Computed values

[PBEsol] fergusonite YNbO4 in C2/c, No. 15: minimum Nb–neighbor distance d_min = 1.854 Å
[LDA] LiNbO3 in C2/m, No. 12: minimum Nb–neighbor distance d_min = 1.936 Å
[r2SCAN] TiNbN2 in P2/m, No. 10: minimum Nb–neighbor distance d_min = 2.191 Å
[PBEsol] NaNbO3 in Pm, No. 6: minimum Nb–neighbor distance d_min = 1.857 Å